Formula, Symmetry, Method, Energy of formation [eV/atom], experimental value
Al4As4SZn, R3m, DFT (r2SCAN), -0.7, -
Sr3PtAs2, R-3c, hybrid DFT (HSE06), -1.2, -
Fe16Ga7Sc6, Fm-3m, DFT (r2SCAN), -0.2, -
AsCdInMgSe2, P6_3mc, DFT (r2SCAN), -0.9, -
Mg7N2Sc, P-3m1, DFT (r2SCAN), -0.6, -
CF7N, Cm, DFT (r2SCAN), -1.3, -
AsBaRbSe4, Pnma, r2SCAN+rVV10, -1.1, -
NNbO3Ti, P2_1, DFT (r2SCAN), -2.6, -
GaLiTe2, P-3m1, r2SCAN+rVV10, -0.6, -
N8OV9, P-6m2, DFT (r2SCAN), -1.4, -
Hg4Ra3Th, P4/mmm, DFT-PBEsol, -0.4, -
CdCu2S4Si, P-42m, hybrid DFT (HSE06), -0.6, -
Co2Hf2SbSn, I-42d, DFT (r2SCAN), -0.5, -
Cd2Al2Te5, C2, r2SCAN+rVV10, -0.5, -
BaBeTe2, C2/c, DFT (r2SCAN), -1.2, -
AgGaSi2AsP3, P1, DFT (r2SCAN), -0.2, -
Cs2ZnTe2, Ibam, r2SCAN+rVV10, -1.1, -
Be10N2O7, R3m, DFT (r2SCAN), -2.5, -
Ge2Nb9Sb, P-3c1, DFT (r2SCAN), -0.3, -
InN2Y3, P6_3/mmc, DFT (r2SCAN), -1.5, -
Mg2HfTiN4, R-3m, DFT-PBEsol, -1.5, -
IO2F, Pca21, r2SCAN+D4, -0.7, -
C2LuMo, P6_3/mmc, DFT (r2SCAN), -0.3, -
MoO3·H2O, P1, r2SCAN+rVV10, -1.6, "MoO3(H2O)1 (hexagonal): formation enthalpy -1072 kJ/mol, or -1.587 eV/atom (298 K)"